orthorhombic Ga₈Yb₃ in Immm / DFT-r2SCAN / formation energy -0.55 eV/atom
monoclinic C₈H₆BrNS₂ in P2₁ / r2SCAN+rVV10 / formation energy 0.03 eV/atom
monoclinic Cl₄F₂In₂U in C2/m / r2SCAN+rVV10 / formation energy -2.14 eV/atom
LaRhCuGa2 in I-4m2 / DFT-r2SCAN / formation energy -0.61 eV/atom